DFT results

Crystal	Functional	Interfacial energy γ [J m⁻²]
BeTe (001)/TaPd$_{2}$ interface	r²SCAN	1.04
Ge (111)/Pd interface	r²SCAN	-3.21
ScZn12 on Si(111)	r²SCAN	0.78
GaAs (001)/Ho interface	r²SCAN	-3.41
Si (111)/ScSi interface, with segregated Y	r²SCAN	0.31
AlN (0001)/ErGa$_{2}$ interface	r²SCAN	1.69
Si (001)/GdSi$_{2}$ interface, with segregated Bi	r²SCAN	0.80
InAlAs$_{2}$ (001)/NiAl interface	r²SCAN	1.21
ReB2 on c-BN(110)	r²SCAN	4.81
Ge (111)/Zr$_{2}$Rh interface	r²SCAN	-0.49
O-terminated diamond (001)/NiAs interface	r²SCAN	-0.71
ScPt3 on Ge(001)	r²SCAN	0.21
Si (001)/TiSi$_{2}$ interface, with segregated In	r²SCAN	1.56
WSi2 on Si(001), with segregated Pt	r²SCAN	1.44
GaN (10$\bar{1}$0)/YGe interface	r²SCAN	0.78
diamond (001)/VB interface	r²SCAN	4.90
AlN (10$\bar{1}$0)/CuAl$_{2}$ interface	r²SCAN	1.54
c-BN (110)/RhGe interface	r²SCAN	4.13
Si (001)/Pt$_{5}$Ga$_{3}$ interface	r²SCAN	-0.16
NiAs on CdSe(10-10)	r²SCAN	0.84
Sb on BP(001)	r²SCAN	1.26
Si (001)/CuAl interface	r²SCAN	1.18
Ga$_{2}$AsSb (001)/Sb interface	r²SCAN	0.46
ScAs on ZnS(001)	r²SCAN	-0.34
AlN (10$\bar{1}$0)/LaTe interface	r²SCAN	1.77
InP (001)/Rh$_{2}$Si interface	r²SCAN	0.66
GaN (000$\bar{1}$)/CaAg interface	r²SCAN	1.06
Si (111)/Pt$_{3}$In interface	r²SCAN	-1.00
SiGe (001)/Hf$_{3}$Rh$_{5}$ interface	r²SCAN	0.37
NiZn on β-Ga2O3(-201)	r²SCAN	1.60
β-Ga$_{2}$O$_{3}$ (001)/GdB$_{6}$ interface	r²SCAN	-0.96
Si (111)/TiSi$_{2}$ interface, with segregated Pd	r²SCAN	1.00